{"formula": "the product complex of the gas-phase ligand exchange Cu(iPr-amd) + BCl3 → CuCl + BCl2N(C(CH3)(NCH(CH3)2))(CH(CH3)2)", "case": "singlet; iPr-amd: N,N'-diisopropylacetamidinate", "xc": "ωB97X-D3(BJ)", "B-N distance (bond that the reaction forms) [Å]": 1.56, "B-N Mayer bond order (bond that the reaction forms)": 1.71}
{"formula": "MoSe2 (5L, AbA-BcB-AbA-BcB-CaC)", "case": "atomic planes listed from the bottom, A/B/C for anions and a/b/c for cations", "xc": "r2SCAN+rVV10", "lattice constant (fixed at the lone layer's) [Å]": 3.302, "electrostatic potential step (vacuum above minus below) [mV]": -98.1, "out-of-plane 2D polarization (positive upward) [pC/m]": -0.869}
{"formula": "α-cristobalite SiO2(101) surface with 4.9 single silanol groups/nm²", "case": "reaction In-O-H* + ZnEt2 → In-O-ZnEt* + C2H6 (next cycle's ligand exchange; following O-H* + InMe3 → O-InMe2* + CH4 and then O-InMe2* + H2O → O-InMe(OH)* + CH4 and then O-InMe(OH)* + H2O → O-In(OH)2* + CH4; the grafted In is bonded to one O and one OH of the surface), 1.63 nm² surface cell", "xc": "rev-vdW-DF2//r2SCAN+rVV10", "remark": "not checked against measurements; the starting surface has a lower form", "adsorption energy before reaction (negative if bound) [eV]": -0.54}
{"formula": "(CH3)2NNH2* to N(CH3)2* + NH2* conversion on an acac-precovered Rh(111) surface (1.9 acac per nm²)", "case": "1.57 nm² cell, acac: acetylacetonate", "xc": "RPBE//rev-vdW-DF2", "remark": "any barrier to entering the layer is left out", "energy of the transition state relative to the gas-phase reactant [eV]": 0.45}
{"formula": "the reaction CH3* → CH2* + H* on Si-terminated NbSi2(10-12) precovered with 7.8 CH3 per nm²", "case": "1.53 nm² cell", "xc": "harmonic transition-state theory on optB88-vdW//rev-vdW-DF2", "remark": "the same calculation in rev-vdW-DF2 missed its lab check on clean surfaces' barriers; the surface itself rearranges; the layer rearranges into a higher form than its reference, and a lower one may exist; may include a further rebuilding of the surface", "log10 of the forward rate constant in s⁻¹ (200 °C)": 6.7, "log10 of the forward rate constant in s⁻¹ (300 °C)": 7.8, "log10 of the forward rate constant in s⁻¹ (400 °C)": 8.5}
{"formula": "initially bare cubic TaN(100), then modified (added O: 10.4 per nm²)", "case": "recoil ejection of O from the surface, kick along the outward normal to the O atom, which has 2 O-Ta bonds to the surface and is outermost, 0.77 nm² cell at 0 K", "xc": "r2SCAN", "remark": "not checked against measurements", "frozen-atom removal energy (to take neutral O far away with every atom frozen) [eV]": 8.77}
{"formula": "cassiterite (SnO2)", "case": "nitrogen–zinc defect pair (NO–ZnSn), minimum-energy configuration at every charge state", "xc": "HSE06", "remark": "the supercell may bias an open shell's anisotropy; not checked against measurements", "lowest principal value of the elastic dipole (positive if it expands the crystal) (charge +2, Fermi level at the valence band top) [eV]": -0.6, "middle principal value of the elastic dipole (positive if it expands the crystal) (charge +2, Fermi level at the valence band top) [eV]": 9.5, "highest principal value of the elastic dipole (positive if it expands the crystal) (charge +2, Fermi level at the valence band top) [eV]": 15.8}
{"formula": "SiH3SiHSiH3/NiSi2(111) (Si termination, CH2CHCH2 precoverage 5.2 nm⁻²)", "case": "1.15 nm² surface supercell", "xc": "RPBE//rev-vdW-DF2", "remark": "the same calculation in rev-vdW-DF2 missed its lab check on clean surfaces; the surface itself rearranges; the layer has a lower arrangement that the search missed; the search may have missed a lower arrangement of the layer", "formation energy (against SiH4(g) and H2(g)) [eV]": 2.39, "change in adsorption energy from the clean surface (positive if weaker) [eV]": 2.41}
{"formula": "w-GaN:Cr with Cr at 8.33% of cation sites", "case": "zero stress, single Ga44Cr4N48 SQS, lowest-energy unconstrained switching path found, 48 f.u. reversed", "xc": "LDA", "remark": "not checked against measurements", "switching barrier [meV per formula unit]": 113.0}
{"formula": "amorphous ternary oxide containing indium and zinc in a mole ratio of 5 to 1", "case": "O atom (bonded to 4 In and 1 Zn; 3.52 Å from the defect) at an O vacancy holding two H (charge 0; as two H on metals; the missing O was bonded to 2 In and 1 Zn; nearest metals Zn at 1.9 Å, In at 2.2 Å, In at 2.4 Å, Zn at 3.2 Å and In at 3.4 Å)", "xc": "r2SCAN", "remark": "not checked against measurements; a learned potential made the glass; the structure isn't a minimum in HSE06; with the core hole its sign may differ", "initial-state O 1s binding-energy shift (relative to its element's mean in the defect-free film) [eV]": 0.30, "initial-state O 1s binding-energy shift (relative to the same atom without the defect) [eV]": 0.12}
{"formula": "gaseous Cu(Me-amd)2⁺", "case": "triplet, cation of: bis(N,N'-dimethylacetamidinato)copper", "xc": "ωB97X-D3(BJ)", "remark": "a ground state's spin is unsure", "zero-point energy [eV]": 7.138}
{"formula": "gas-phase abstraction by CH3 from Sc(N(CH3)2)3, giving Sc(CH3NCH2)(N(CH3)2)2 + CH4", "xc": "r2SCAN-D4//ωB97X-D3(BJ)", "remark": "the same calculation in ωB97M-V missed its lab check on activation energies", "activation enthalpy at 298 K (from separated reactants, doublet path) [kJ/mol]": -20.6}
{"formula": "amorphous ternary oxide containing indium and gallium in a mole ratio of 2 to 1", "case": "O atom (bonded to 2 In and 1 Ga; 3.40 Å from the defect) at interstitial H (charge +1; as a hydroxyl; nearest metals In at 2.4 Å, In at 2.4 Å, In at 2.7 Å, Ga at 2.7 Å and Ga at 2.9 Å)", "xc": "LAK on r2SCAN geometries", "remark": "such values missed their lab check; a learned potential made the glass", "quadrupole coupling C_Q of ¹⁷O [MHz]": 4.78}
{"formula": "amorphous ternary oxide containing indium and zinc in a mole ratio of 1 to 3", "case": "O atom (bonded to 4 Zn; 2.99 Å from the defect) at interstitial H (charge -1; as H on metal; nearest metals Zn at 1.6 Å, In at 1.9 Å, Zn at 2.7 Å, Zn at 3.0 Å and Zn at 3.1 Å)", "xc": "r2SCAN", "remark": "not checked against measurements; a learned potential made the glass; usually not the lowest form at this charge; without the cell's charged background, about 0.2 eV higher per unit of positive charge; with the core hole its sign may differ", "initial-state O 1s binding-energy shift (relative to its element's mean in the defect-free film) [eV]": 0.12, "initial-state O 1s binding-energy shift (relative to the same atom without the defect) [eV]": 0.11}
{"formula": "additional platinum atom in the amorphous Al2O3 matrix", "case": "average of the lowest-energy sites of the cells", "xc": "r2SCAN", "remark": "not checked against measurements; a learned potential made the glass", "transition level above valence band (+2/0) [eV]": 1.52, "transition level above valence band (0/-1) [eV]": 3.64}
{"formula": "isolated slab with 6 metal-atom layers built from bulk P21/c Hf0.5Zr0.5O2 in the (001) orientation", "case": "Hf and Zr in alternate planes, 2×1 cell, bare, doped with 1 Si for Hf per 53 Å² cell, dopants in the outermost cation layer at the face with the lower vacuum level before doping", "xc": "r2SCAN+rVV10", "remark": "not checked against measurements; includes a lasting rearrangement of the host", "mean change on doping in the bond vectors of cation layer 1 (counted from the face with the higher vacuum level before doping) [Å]": 0.02, "mean change on doping in the bond vectors of cation layer 2 (counted from the face with the higher vacuum level before doping) [Å]": 0.02, "mean change on doping in the bond vectors of cation layer 3 (counted from the face with the higher vacuum level before doping) [Å]": 0.03, "mean change on doping in the bond vectors of cation layer 4 (counted from the face with the higher vacuum level before doping) [Å]": 0.08, "mean change on doping in the bond vectors of cation layer 5 (counted from the face with the higher vacuum level before doping) [Å]": 0.26, "mean change on doping in the bond vectors of cation layer 6 (counted from the face with the higher vacuum level before doping) [Å]": 0.56}
{"formula": "TiSi2", "sg": "Cmcm", "case": "free-standing 4.28 nm thick (010) film, 31 atomic layers, both faces Si-terminated and cut 1.99 Å above the next Ti layer, 300 K, current along [001]", "xc": "r2SCAN", "remark": "not checked against measurements", "ballistic conductance per width [G₀/nm]": 22.8, "ballistic conductance per cross-sectional area [×10¹⁵ S/m²]": 0.413, "ratio to the bulk's ballistic conductance per area": 1.10, "ratio to the bulk's conductivity (at the same constant relaxation time)": 0.997}
{"formula": "KTaO3 (perovskite)", "case": "(111) film at +2% biaxial strain, monoclinic Cm, pseudocubic axes named in order a ≤ b ≤ c", "xc": "LDA", "remark": "not checked against measurements; functionals disagree on how polar it is", "mean polar displacement of Ta along a [Å]": 0.006, "mean polar displacement of Ta along b [Å]": 0.006, "mean polar displacement of Ta along c [Å]": 0.011}
{"formula": "MgCl2(10-14)", "case": "reaction Mg* + Cl* + Htfac(g) → Mg(tfac)* + HCl(g) (tfac = trifluoroacetylacetonate) at a top Mg atom (originally bonded to 5 Cl), surface unit cell of 1.56 nm²", "xc": "ωB97M-V//r2SCAN+rVV10", "remark": "not checked against measurements", "reaction energy of the ligand's uptake [eV]": -0.20}
{"formula": "gaseous BHMeCl", "case": "name: chloro(methyl)borane", "xc": "binary-encounter-Bethe (BEB) theory on G0W0 levels//ωB97X-D3(BJ)", "remark": "not checked against measurements", "electron energy at the peak of the ionization cross section [eV]": 70}
{"formula": "A-La2O3", "case": "antimony-on-lanthanum substitution (SbLa), charge +1, spin 1/2, about C3v symmetry, nucleus: La with 7 O at 2.38 to 2.78 Å, 5.3 Å from the atom with the most spin, mean of 3 alike", "xc": "PBEsol on HSE06 geometries", "remark": "this charge is never the stable one", "net spin on the atom (in its Voronoi cell) [electrons]": 0.001}
{"formula": "4H-SiC", "case": "oxygen–vacancy defect pair (OC–VC), at the h site of C and the k site of C, spin moment 1 μB in charge state +1 and 0 μB in charge state 0", "xc": "HSE06", "transition level above valence band (+1/0) [eV]": 1.69, "transition level below conduction band (+1/0) [eV]": 1.45}
{"formula": "an O vacancy near the interface of HfO2/SiO2 on Si(001)", "case": "3.6 Å into the amorphous HfO2 from interface 3, the second interface of SiO2 with HfO2, at a site bonded to 3 Hf", "xc": "r2SCAN", "remark": "one site in one model; not converged with the cell's size; a lower structure may be missing; the same calculation in HSE06 missed its lab check", "transition level above valence band of Si (+2/0) [eV]": 0.32}
{"formula": "Zr substituting for W in amorphous W2C", "case": "arithmetic mean over sites", "xc": "RPBE on r2SCAN geometries", "remark": "not checked against measurements; a learned potential made the glass; sites were chosen for an easy hop of the host's atom", "binding energy to a neighbouring W vacancy (positive if they attract) [eV]": 0.24, "barrier to hop into a neighbouring W vacancy [eV]": 0.40, "activation energy of the vacancy hop relative to W's own (barrier difference less binding) [eV]": -0.80}
{"formula": "clean Ge(111)-2×2 adatom surface", "case": "reaction AsH2C(CH3)3(g) → AsHC(CH3)3* + H* (dissociative adsorption; AsHC(CH3)3 goes to the Ge rest atom and H to the Ge adatom) at an adatom and the nearest rest atom (bare Ge and bare Ge), surface cell area 1.66 nm²", "xc": "transition-state theory on rev-vdW-DF2//r2SCAN+rVV10", "remark": "r2SCAN+rVV10 missed its lab check on barriers", "log10 of the rate constant of crossing the barrier in s⁻¹ (from the adsorbed state, 300 °C)": 11.9, "log10 of the rate constant of crossing the barrier in s⁻¹ (from the adsorbed state, 400 °C)": 12.0, "log10 of the rate constant of crossing the barrier in s⁻¹ (from the adsorbed state, 500 °C)": 12.0}
{"formula": "shorted metal-ferroelectric-metal structure of Pca2_1 HfO2(001) with W(110) as top and bottom electrodes", "case": "8 cation planes thick, bcc W strained to fit the film, abrupt single-domain model, polarization counted from cubic fluorite, with 1/2 H added for each outermost cation at its top interface, polarized away from the top interface", "xc": "PBEsol on r2SCAN+rVV10 geometries", "remark": "not checked against measurements", "shift of the top interface's electron barrier from the stoichiometric interface's [eV]": 0.12}
{"formula": "diamond cubic Si", "sg": "Fd-3m", "case": "Bi on Si's site next to C on Si's site, net spin 0 μB at charge +1 and 1 μB at charge 0", "xc": "r2SCAN", "remark": "such values missed their lab check", "relaxation energy (charge +1, from the geometry of charge 0) [eV]": 0.26, "Huang Rhys factor (charge +1, from the geometry of charge 0)": 8.4, "effective phonon energy (charge +1, along the +1/0 configuration coordinate) [meV]": 30, "relaxation energy (charge 0, from the geometry of charge +1) [eV]": 0.15, "Huang Rhys factor (charge 0, from the geometry of charge +1)": 7.0, "effective phonon energy (charge 0, along the +1/0 configuration coordinate) [meV]": 22}
{"formula": "additional cobalt atom in the amorphous TiSi2O6 matrix", "case": "average of the lowest-energy sites of the cells", "xc": "HSE06 on r2SCAN geometries", "remark": "not checked against measurements; a learned potential made the glass; charge or spin leaves the guest in some cells", "transition level above valence band (+2/+1) [eV]": 3.34}
{"formula": "(2×1)-reconstructed Si0.5Ge0.5(100) surface with each dimer atom terminated by one hydrogen atom", "case": "etch step (*Ge)(*GeH)(*Si)Si(OH) + H2O(g) + H2O(g) → (*Ge)(*Si)Si(OH)2 + *GeH2 + H2O(g) (H2O breaking the Si-Ge dimer bond, with a second H2O as the proton's relay), central Si, starting bonds to O/Si/Ge/Ge = 1.66/2.36/2.40/2.46 Å, dissociation of the 2.46 Å bond, 1.22 nm² per cell", "xc": "r2SCAN+rVV10", "remark": "not checked against measurements; one random arrangement of the alloy", "co-adsorption energy of both molecules before reaction (negative if bound) [eV]": -0.94, "reaction energy (from the separated reactants to the separated products) [eV]": -1.06, "reaction energy (from the separated reactants to the adsorbed products, before desorption) [eV]": -1.29, "desorption energy of the gaseous product [eV]": 0.23}
{"formula": "an isolated pair of neutral Ta and Hg atoms", "case": "lowest electronic state found, positive if the Hg end is positive", "xc": "scalar-relativistic r2SCAN", "dipole moment (1.6 Å apart) [D]": -2.85, "dipole moment (1.8 Å apart) [D]": -1.89, "dipole moment (2 Å apart) [D]": -1.11, "dipole moment (2.2 Å apart) [D]": -0.57, "dipole moment (2.4 Å apart) [D]": -0.21, "dipole moment (2.6 Å apart) [D]": 0.02}
{"formula": "amorphous ternary oxide containing indium and gallium in a mole ratio of 1 to 1", "case": "O atom (bonded to 2 In and 2 Ga; to 1 In and 2 Ga without the defect; 3.20 Å from the defect) at an O vacancy (charge +2; the missing O was bonded to 1 In and 2 Ga; nearest metals Ga at 1.9 Å, Ga at 2.1 Å, In at 2.4 Å, In at 3.4 Å and In at 3.6 Å)", "xc": "LAK on r2SCAN geometries", "remark": "such values missed their lab check; a learned potential made the glass; the sign means little, as η is near 1", "quadrupole coupling C_Q of ¹⁷O [MHz]": -4.13}
{"formula": "non-crystalline La2Hf2O7", "case": "reaction La-O + NH3 → La-NH2 + H-O of one molecule with one La-O bond, reacting bond 2.41 Å long, chosen for low transition-state and product energies, attacked atom La bonded to 6 O, leaving atom O bonded to 1 Hf and 2 La, angles 86° and 117° to the bond", "xc": "r2SCAN+rVV10", "remark": "a learned potential made the glass; other bonds change too; the energy may include a settling of the glass", "zero-point correction to the energy of the molecule beside the bond before it reacts (relative to the free gas and the empty glass) [eV]": 0.13, "zero-point correction to the transition-state energy (relative to the free gas and the empty glass) [eV]": -0.03, "zero-point correction to the reaction energy (from the free gas and the empty glass) [eV]": 0.06}